First-principles data

PdTa2 (001) [Fmmm, No. 69], 12.8 Å film by DFT-PBEsol → specific surface energy 3.52 J m⁻²